Computed values

Calculations on C1 Cd1 N2 (R-3m, no. 166) with r²SCAN+D3(BJ) yield a median energy of the optical transitions of 7.500 eV.
With HSE12, we obtain for a sheet of Po2Bi2S an ionization energy of 5.36 eV.
With DFT-PBEsol, we obtain for Co1 Ge2 Mo1 Ni1 Pd1 (P4mm, no. 99) (2 + 2 superlattice) an energy of formation of -0.25 eV/atom.
Calculations on Al2Si2SbP (Pc) (2 + 2 superlattice) with PET-MAD-S 1.6 (machine-learned potential) yield a shear modulus (Hill average) of 41.48 GPa, a Young's modulus (Hill average) of 104.0 GPa, a Poisson's ratio (Hill average) of 0.254, a Vickers hardness (empirical estimate) of 6.264 GPa, a longitudinal speed of sound in a polycrystal of 6.326 km/s and a transverse speed of sound in a polycrystal of 3.633 km/s.